Calculated properties

With transition-state theory on r2SCAN+rVV10, we obtain for the reaction [C6H6N]* + HfCp2Me2 → Me* + [C6H6N]Hf(C5H5)2Me* (HfCp2Me2 = bis(cyclopentadienyl)dimethylhafnium) at a full inhibitor layer of aniline (bound by aniline → C6H6N* + ½ H2; 2.7 per nm²) on pristine W(110) (1.48 nm² slab cell, gas phase at 10 Pa) (remark: not checked against measurements; from a constrained structure, not a true saddle; its electronic state is in doubt; with estimated vibrations) a log10 of the frequency factor for reaction of the adsorbed molecule in s⁻¹ at 250 °C of 10.0, a log10[k(250 °C)/s⁻¹] for the adsorbed precursor state reacting of 12.2 and a log10 of the forward rate per site in s⁻¹ at 250 °C, ignoring the reverse reaction of 4.1.

With r2SCAN+rVV10, we obtain for H2 adsorbed on TiN(111) with the next layer's N sites all occupied by O, H on one in three O, and the product of WF<sub>6</sub> reacting at O-H* to give O-WF<sub>5</sub>* and HF (in-plane cell area 0.93 nm²) an interatomic distance of the closest molecule–surface hydrogen–hydrogen pair of 2.12 Å and a Bader charge of the adsorbate of 0.01 e.

With r2SCAN+rVV10, we obtain for the reaction Ru(dmpd)2 → C14H21Ru* + H* (by C-H scission; Ru(dmpd)2 = bis(2,4-dimethylpentadienyl)ruthenium) at a full inhibitor layer of butanethiol (bound by BuSH → C4H9S* + ½ H2; 6.1 per nm²), less one molecule per cell, on pristine Cu(111) (in-plane cell area 1.48 nm²) (remark: a surface atom is drawn up, over an unknown barrier; an unconfirmed saddle) a C–H distance between the reacting atoms in the transition state of 1.66 Å, a H–Cu distance between the reacting atoms in the transition state of 1.52 Å and a C–Cu distance between the reacting atoms in the transition state of 2.20 Å.

With r2SCAN+rVV10, we obtain for the reaction MoCl5 → MoCl4* + Cl* at a full inhibitor layer of aniline (bound by aniline → C6H6N* + ½ H2; 3.0 per nm²), less one molecule per cell, on pristine Rh(111) (in-plane cell area 0.99 nm²) (remark: not checked against measurements; other bonds change too; r2SCAN+rVV10's magnetism here may be an artefact; the inhibitors move aside, over an unknown barrier) a transition-state energy referenced to the reactants at infinite separation of -3.18 eV, a shift of the transition-state energy by the inhibitor, inhibited less uninhibited surface, each at its best site of 1.75 eV and a ΔE<sub>r</sub> for forming the adsorbed products from the non-interacting reactants of -3.48 eV.

Calculations on the reaction MoH2(C5H5)* + H2 → MoH3* + CpH on Si(100)-(2×1), with one H on each dimer atom, carrying the product of Si-H* + MoCp2H2 → Si-MoH2(C5H5)* + CpH (1.18 nm² cell) with r2SCAN+rVV10 (remark: not checked against measurements; a barrierless path may exist; a higher saddle may lie on the way; the precursor's own reaction is doubtful; the saddle covers only part of the step) yield a transition-state energy relative to the adsorbed state of 1.40 eV and a transition-state energy referenced to the reactants at infinite separation of 1.37 eV.

With rev-vdW-DF2//r2SCAN+rVV10, we obtain for the reaction Si3H8 → SiH(SiH3)2* + H* on amorphous HfO2 with 6.7 OH per nm² (1.19 nm² cell) (remark: r2SCAN+rVV10 missed its lab check on barriers; one patch of a glass that a learned potential made) a transition-state energy relative to the adsorbed state of 1.09 eV and a transition-state energy referenced to the reactants at infinite separation of 0.44 eV.

With r2SCAN+rVV10, we obtain for trimethylgallium adsorbed on a full inhibitor layer of (dimethylamino)trimethylsilane (bound by SiMe3(NMe2) + H* → SiC3H9* + C2H7N; 2.8 per nm²), less one molecule per cell, on a-SiO<sub>2</sub> with an OH site density of 4.1 sites/nm² (in-plane cell area 1.45 nm²) (remark: not checked against measurements; one patch of a glass that a learned potential made; the slab has a lower form) an energy of molecular adsorption, with negative values meaning bound of -0.65 eV.

Calculations on the reaction [C4H9S]* + TaCl5 → Cl* + [C4H9S]TaCl4 at a full inhibitor layer of butanethiol (bound by BuSH → C4H9S* + ½ H2; 5.7 per nm²) on pristine Ru(0001) (in-plane cell area 1.57 nm²) with r2SCAN+rVV10 (remark: not checked against measurements; from a constrained structure, not a true saddle; the top may be a constrained point on the way into the layer) yield a transition-state energy referenced to the reactants at infinite separation of 1.44 eV.